Simulation summary

rev-vdW-DF2 predicts that a 5-atom Mo cluster on α-cristobalite SiO2(101) with 4.9 single silanols per nm² (unreacted with the surface) (remark: the same calculation in r2SCAN+rVV10 missed its lab check; may include a change of the surface itself; rests on an intact structure that is metastable against reacting with the surface; the flat form isn't level) has an energy of the heaped or upright form less the flat-lying form of -2.21 eV. RPBE predicts that Al_6/NH-TiN(111) (full NH layer on the next N sites) (unreacted with the surface) (remark: the same calculation in r2SCAN+rVV10 missed its lab check; an idealized termination) has an energy of the heaped or upright form less the flat-lying form of -2.68 eV. rev-vdW-DF2 predicts that Zn_3/α-Al₂O₃(0001) (clean surface) (unreacted with the surface) (remark: the same calculation in r2SCAN+rVV10 missed its lab check; the flat form isn't level) has an energy of the heaped or upright form less the flat-lying form of 0.15 eV.